Compound & Symmetry & System & Theory & Wavenumber of the lowest-lying optical phonon at the Brillouin zone centre (negative if imaginary) [cm^-1] \\
\hline
LiCd$_{2}$GaS$_{4}$ & I-42m, no. 121 & biaxially strained by -1.5% in the (001) plane & r2SCAN & 67.90 \\